Computed values

- clean (110) surface of InAs, reaction Zn(C2H5)2(g) → ZnC2H5* + C2H5* (dissociative adsorption; ZnC2H5 goes to the As atom and C2H5 to the In atom) at two bonded surface atoms (bare In and bare As), 1.57 nm² surface cell: rev-vdW-DF2//r2SCAN+rVV10 (remark: not checked against measurements) E<sub>ads</sub> of the unreacted molecule (negative = bound) -0.68 eV, ΔE<sub>rxn</sub> from the separated reactants to the product -0.97 eV
- Si(111):F with one F per top Si, etch step (*Si)SiF3 + Cl(g) → *Si• + SiClF3(g) (Cl• breaking the last Si-Si back bond; once the site has reacted with 2 F2), 1.15 nm² surface cell: HSE06-D3(BJ)//r2SCAN+rVV10 with a ωB97M-V cluster correction (remark: not checked against measurements; an adsorbed atom starts beneath the surface; without the halogen atom's spin-orbit coupling) adsorption energy E<sub>ads</sub> prior to reaction, with negative values for exothermic adsorption -0.08 eV, energy of reaction between the separated reactants and the separated products -2.85 eV
- hydroxylated m-ZrO<sub>2</sub>(001) with 7.5 bridging OH per nm², etch step *Zr + *OH + HI(g) → *Zr-I + H2O(g) (HI turning OH into H2O), 1.07 nm² surface cell: HSE06-D3(BJ)//r2SCAN+rVV10 (remark: not checked against measurements) adsorption energy ΔE<sub>ads</sub> of the unreacted species (more negative = more strongly bound) -0.56 eV, net energy change from isolated reactants to isolated products -0.12 eV, energy change on forming the adsorbed products from the separated reactants -1.23 eV, E<sub>des</sub> of the gaseous product 1.11 eV
- clean (110) surface of GaAs, reaction Zn(C2H5)2(g) → ZnC2H5* + C2H5* (dissociative adsorption; ZnC2H5 goes to the As atom and C2H5 to the Ga atom) at two top atoms that face each other across a trough (bare Ga and bare As), 1.35 nm² surface cell: HSE06-D3(BJ)//r2SCAN+rVV10 (remark: not checked against measurements) E<sub>ads</sub> of the unreacted molecule (negative = bound) -1.14 eV, ΔE<sub>rxn</sub> from the separated reactants to the product -1.29 eV
- clean AlN(10-10), reaction AsH3(g) → AsH2* + H* (dissociative adsorption; AsH2 goes to the Al atom and H to the N atom) at two bonded surface atoms (bare Al and bare N), 1.23 nm² cell: RPBE//r2SCAN+rVV10 (remark: not checked against measurements) binding energy of the reactant to the surface (negative if bound) -0.40 eV, ΔE<sub>rxn</sub> (separated reactants → product) -1.63 eV
- α-cristobalite SiO2(101) with 4.9 single silanols per nm², reaction O-SiMe2Cl* + O3 → O-SiMeCl(OOOMe)* (oxidant's insertion; following O-H* + SiMe2Cl2 → O-SiMe2Cl* + HCl; the grafted Si is bonded to one O of the surface), 1.63 nm² cell: RPBE//r2SCAN+rVV10 (remark: not checked against measurements) E<sub>ads</sub> of the unreacted molecule (negative = bound) 0.08 eV, ΔE<sub>rxn</sub> from the separated reactants to the product -1.89 eV, reaction energy relative to the separated reactants, product at the best site found -1.96 eV
- otherwise clean (10-10)-oriented InN surface, reaction H2O(g) + CH3* → OH* + CH4(g) (exchange with a surface group; the molecule's H atom bonds to the surface group's C atom, and the rest of the molecule stays on the surface) at a surface In atom, neighbouring N atom carrying H, lateral cell area 1.61 nm²: HSE06-D3(BJ)//r2SCAN+rVV10 (remark: not checked against measurements) E<sub>ads</sub> of the unreacted molecule (negative = bound) -0.85 eV, E(separated products) − E(separated reactants) -0.52 eV, pre-desorption reaction energy, from separated reactants to adsorbed products -0.81 eV, ΔE<sub>des</sub> of the gaseous product 0.29 eV
- bare bixbyite In<sub>2</sub>O<sub>3</sub>(111) slab, etch step F2(g) → F (on 1 In and 1 O) + F (on 2 In), with the surface's In-O parted (F2 breaking its F-F bond), 1.78 nm² surface cell: rev-vdW-DF2//r2SCAN+rVV10 (remark: not checked against measurements) adsorption energy ΔE<sub>ads</sub> of the unreacted species (more negative = more strongly bound) -0.50 eV, reaction energy ΔE<sub>r</sub> (product relative to isolated reactants) -2.66 eV, ΔE of the same dissociation, separated reactants to lowest-energy product found, bonding not necessarily as in the equation -2.88 eV